Within PBE0-D3(BJ)/SMD//B3LYP-D4, the cleavage of the Ge–O bond by H3PO4 in water for the Ge(OH)2F-OSiH3 cluster model of oxidized SiGe (associative pathway, 3 additional explicit waters, etchant concentration 1 mol/L) (remark: this method missed its lab check) is found to have a largest free energy barrier at 25 °C measured from the reactants or any preceding minimum of 52.6 kJ mol⁻¹ and a common logarithm of the transition-state theory (TST) rate per bond per second in 1 molar etchant at 25 °C of 3.6.
A Si atom (bonded to 4 O at 1.56 to 1.81 Å; 3.0 Å from the defect's centre; 4.8 Å into the amorphous SiO2 from the interface at the C face (000-1) of 4H-SiC) at an O vacancy (charge +2; 2.5 Å into the amorphous SiO2 from the interface at the C face (000-1) of 4H-SiC) in a stack of SiO2/4H-SiC stack with (0001) and (000-1) interfaces was studied in PBEsol ΔSCF on HSE06 geometries (remark: atoms' shifts narrowly missed their lab check; one small model of the interface; atoms move off their sites; a final state kept from drawing electrons into an empty level; the frozen core made Si's shifts 12% too large in test molecules; includes this model's interface dipole; not converged with the cell's size), where its Si 2p CLS vs. the mean BE inside defect-free 4H-SiC equals 4.38 eV and its Si 2p ΔBE (initial-state part, ref. mean BE inside 4H-SiC without the defect) equals 2.91 eV.
Within ωB97M-V/SMD//B3LYP-D4, the first transition state in the aqueous oxidation of the Si-P bond of SiH2(OH)-PH2 (a cluster model of phosphorus-doped silicon) by H2O2 with HF (3 further explicit waters, etchant at 1 mol/L, its parts already together, multistep oxidation; at this point: Si-O forms and 2 H transfers) is found to have a Wiberg bond order (WBO) of the silicon–phosphorus bond to the leaving group of 0.96, an IAO atomic charge at the Si centre of 0.97 e, an IAO charge on the leaving P of -0.17 e and a Si-O Wiberg bond order (forming bond) of 0.36.
Within PBE0-D3(BJ)/SMD//B3LYP-D4, the aqueous cleavage of the Ge-H bond of GeH2(SiH3)-H (a cluster model of SiGe) by NH2O⁻ (3 further explicit waters, etchant at 1 mol/L, associative path) (remark: this method missed its lab check; ωB97M-V's barriers for Ge and SiGe are far above those from measured etch rates) is found to have a largest free energy barrier at 25 °C measured from the reactants or any preceding minimum of 119.2 kJ mol⁻¹ and a common logarithm of the transition-state theory (TST) rate per bond per second in 1 molar etchant at 25 °C of -8.1.
Within r²SCAN, an O atom (bonded to 4 In; 3.66 Å from the defect) at interstitial H (charge -1; as H on metal; nearest metals In at 1.8 Å, In at 2.2 Å, In at 2.8 Å, In at 3.0 Å and In at 3.3 Å) in amorphous ternary oxide containing indium and zinc in a mole ratio of 5 to 1 (remark: such values missed their lab check; a learned potential made the glass; the structure isn't a minimum in HSE06; usually not the lowest form at this charge) is found to have a ¹⁷O quadrupole coupling constant (C_Q) of 3.44 MHz and a quadrupole asymmetry parameter η of 0.29.
Within binary-encounter-Bethe (BEB) theory on G0W0 levels//ωB97X-D3(BJ), gaseous SiCl(NMe2) (name: chloro(dimethylamido)silicon) (remark: not checked against measurements) is found to have an electron-impact ionisation rate coefficient for Maxwellian electrons at kT = 2 eV of 4.9e-16 m³/s, an electron-impact ionisation rate coefficient for Maxwellian electrons at kT = 3 eV of 3.7e-15 m³/s, an electron-impact ionisation rate coefficient for Maxwellian electrons at kT = 5 eV of 2.3e-14 m³/s and an electron-impact ionisation rate coefficient for Maxwellian electrons at kT = 10 eV of 1.1e-13 m³/s.
The reaction Fe* + 3 Hhfac(g) → Fe vacancy holding 3 H + Fe(hfac)3(g) at a top Fe atom (originally bonded to 5 O) on clean α-Fe2O3(01-12) (1.35 nm² surface cell) was studied in rev-vdW-DF2//r²SCAN+rVV10 (remark: r2SCAN+rVV10 missed its lab check on which materials etch; another spin state is close in energy), where its total reaction energy per atom removed equals -1.14 eV.
Within HISS, interstitial N2 in amorphous Ga-Zn-O (Ga:Zn = 1:2) (sites beside voids, averaged) (remark: a learned potential made the glass; not checked against measurements; a lower hop is often missed; one hop doesn't show how mobile it is) is found to have a minimum activation energy for a single N2 diffusion jump in the 0 charge state of 1.69 eV.
bulk Si (Fd-3m) containing Mg_Si defects at a site fraction of 1.56% (7.7×10²⁰ cm⁻³) (periodically doped with neutral impurities, r2SCAN cell parameters from before doping, excluding SOC) was studied in TASK on r²SCAN geometries (remark: not checked against measurements; its carriers are neither clearly free nor bound; the valence band edge is ill-defined), where its ΔE_VBM (doped − undoped, lowest sublevel, minority spin) equals -0.432 eV, its minority-spin spectral weight of the lowest level of the split valence band edge equals 42 %, its doping-induced shift of the second-lowest level of the split valence band edge (minority spin) equals 0.504 eV and its 2nd-lowest Ev sublevel spectral weight (minority spin) equals 55 %.
HfO2 with the monoclinic P21/c structure, N incorporated on 3.12% of anion sites, O-site vacancies (1.56%) providing charge compensation (in its most stable orientation for a coherent match to the (001) plane of the polar polymorph under -2% biaxial strain, Hf32O61N2 supercell) was studied in HSE06 on r²SCAN+rVV10 geometries (remark: not checked against measurements), where its top of the occupied states relative to that of the polar orthorhombic Pca2_1 film, anion-aligned equals 0.06 eV and its lowest unoccupied level relative to that of the polar Pca21 film, aligned at the anions equals 0.11 eV.
Mn on Ga's site next to a vacancy of Ga in wurtzite GaN (P63mc) (charge +1, spin 2, about C1 symmetry, nucleus: Mn with 4 N at 1.68 to 1.86 Å, part of the defect and with the most spin) was studied in HSE06 (remark: transition-metal guests' couplings missed their lab check; a state with opposed spins is lower; the ground state is unsure; the orbital term is left out, and may be large), where its isotropic ⁵⁵Mn HFC a_iso equals -39.6 MHz and its ⁵⁵Mn anisotropic hyperfine coupling b (A∥ = a + 2b) equals -18.4 MHz.
A random distribution of F on the Rh sublattice of cubic Rh (Fm-3m, #225) (defect-to-lattice-site ratio 12.0:100) was studied in GGA-PBEsol (remark: the lattice partly rebuilt itself on relaxing), where its ρ_calc equals 11.5 g/cm3 and its volumetric strain with respect to the ideal crystal with an equal number of sites (error bar of at least 0.5 percentage points) equals -0.7 %.